methylated amorphous SiO2 (a model of SiOCH), with 2.8 Si-CH3 and 1.4 OH per nm², HfCl4 adsorbed, 1.45 nm² cell by rev-vdW-DF2//r²SCAN+rVV10 (remark: not checked against measurements; one patch of a glass that a learned potential made; the slab may have a lower form) -> E_ads of the molecule (negative = bound) -0.80 eV